{"formula": "trigonal Ta3Nb3CN2", "sg": "P3m1, No. 156", "xc": "HSE06", "enthalpy of formation [eV/atom]": -0.87}
{"formula": "rhombohedral Nb2V3Al", "sg": "R-3m, No. 166", "xc": "GGA-PBEsol", "remark": "doubtful", "electrical resistivity at 300 K [micro-ohm cm]": 94.6}
{"formula": "tetragonal KMnF2Cl2", "sg": "P4/mmm, No. 123", "xc": "r²SCAN", "density of states within about 0.2 eV of the Fermi energy [states/eV per atom]": 0.135, "spin polarisation in the vicinity of the Fermi level [%]": 100, "maximum spin magnetic moment on a single atom [μ_B]": 3.614}
{"formula": "tetragonal YSc2InN4", "sg": "P4/mmm, No. 123", "case": "(001) plane strained biaxially by +1%", "xc": "LDA", "mean atomic volume [Å³ per atom]": 12.3}